DFT results

Formula & Symmetry & Theory & Result \\
\hline
MgPbS$_{5}$Zn$_{3}$ & R3m & LDA & density ρ 4.527 g cm⁻³; ⟨d$_{NN}$⟩ 2.365 Å; lattice parameter along the a axis 3.840 Å; c-axis lattice parameter 50.66 Å; average distance from the Pb site to its 4 nearest neighbors 2.779 Å \\
Ag$_{4}$In$_{4}$SSe$_{7}$ & R3m & PBEsol & density ρ 7.172 g cm⁻³; ⟨d$_{NN}$⟩ 2.737 Å; lattice parameter along the a axis 7.852 Å; c-axis lattice parameter 19.20 Å; average distance from the In site to its 6 nearest neighbors 2.775 Å \\